MVS run on PdGeTe3 (space group No. 12) finished: onset of strong absorption (10 per μm) = 1.545 eV, reflectance at 589 nm = 45.47 %, refractive index at 589 nm = 3.863, extinction coefficient at 589 nm = 2.165, refractive index at 193 nm = 1.773, extinction coefficient at 193 nm = 1.851
PBEsol run on CaCu2GeS4 (space group No. 121) finished: onset of strong absorption (10 per μm) = 1.935 eV, reflectance at 589 nm = 33.43 %, refractive index at 589 nm = 3.491, refractive index at 193 nm = 2.374, extinction coefficient at 193 nm = 1.581
r²SCAN run on Au2CdSiSe4 (space group No. 31) finished: onset of strong absorption (10 per μm) = 2.529 eV, reflectance at 589 nm = 28.04 %, refractive index at 589 nm = 3.242, refractive index at 193 nm = 1.878, extinction coefficient at 193 nm = 1.846
HSE06 run on In2Ga2Al3As7 (space group R3m) finished: onset of strong absorption (10 per μm) = 2.558 eV, reflectance at 589 nm = 32.73 %, refractive index at 589 nm = 3.662, extinction coefficient at 589 nm = 0.204, refractive index at 193 nm = 1.719, extinction coefficient at 193 nm = 2.929
mTASK run on zinc-blende magnesium selenide finished: onset of strong absorption (10 per μm) = 6.708 eV, reflectance at 589 nm = 8.628 %, refractive index at 589 nm = 1.832, extinction coefficient at 589 nm = 0.000, refractive index at 193 nm = 2.432, extinction coefficient at 193 nm = 0.114 [measured: MgSe (halite type, Fm-3m): refractive index 2.48 (at 589 nm)]
GW (G₀W₀@r²SCAN) run on La2PbI2 (space group R-3m), +0.5% biaxial strain in the (001) plane finished: onset of strong absorption (10 per μm) = 0.998 eV, reflectance at 589 nm = 25.89 %, refractive index at 589 nm = 2.478, extinction coefficient at 589 nm = 1.130, refractive index at 193 nm = 1.640, extinction coefficient at 193 nm = 1.700
DD-r²SCANH run on RbAgSiCl6 (space group No. 149) finished: onset of strong absorption (10 per μm) = 8.231 eV, reflectance at 589 nm = 5.196 %, refractive index at 589 nm = 1.591, extinction coefficient at 589 nm = 0.000, refractive index at 193 nm = 1.747, extinction coefficient at 193 nm = 0.003
MN12-SX run on K2MgCl2I2 (space group No. 139), at a pressure of 1.5 GPa finished: onset of strong absorption (10 per μm) = 6.286 eV, reflectance at 589 nm = 8.360 %, refractive index at 589 nm = 1.813, extinction coefficient at 589 nm = 0.000, refractive index at 193 nm = 2.426, extinction coefficient at 193 nm = 0.181
mTASK run on beta-molybdenum disilicide (space group No. 180), -1.5% [11-20] uniaxial strain, lateral dimensions fixed finished: onset of strong absorption (10 per μm) = 1.571 eV, reflectance at 589 nm = 52.25 %, refractive index at 589 nm = 5.798, extinction coefficient at 589 nm = 1.536, refractive index at 193 nm = 3.166, extinction coefficient at 193 nm = 3.474 [measured: unstrained MoSi2 (C11b, I4/mmm): refractive index 4.744 (single crystal, at 619.9 nm, in the basal plane, ellipsometry)]
r²SCAN run on Ge (space group P43212), +1.5% biaxial strain in the (100) plane finished: onset of strong absorption (10 per μm) = 1.341 eV, reflectance at 589 nm = 58.62 %, refractive index at 589 nm = 5.905, extinction coefficient at 589 nm = 3.065, refractive index at 193 nm = 0.917, extinction coefficient at 193 nm = 2.471 [measured: unstrained Ge (Fd-3m): refractive index 3.99 (optical region)]
EV93 run on Ba2BiTaO6 (space group R-3), at 2 GPa finished: onset of strong absorption (10 per μm) = 3.450 eV, reflectance at 589 nm = 17.41 %, refractive index at 589 nm = 2.432, extinction coefficient at 589 nm = 0.000, refractive index at 193 nm = 1.816, extinction coefficient at 193 nm = 1.448
r²SCAN+D3(BJ) run on Bi3SbSe2Te4 (space group No. 6) finished: onset of strong absorption (10 per μm) = 1.324 eV, reflectance at 589 nm = 58.73 %, refractive index at 589 nm = 6.105, refractive index at 193 nm = 0.956, extinction coefficient at 193 nm = 1.082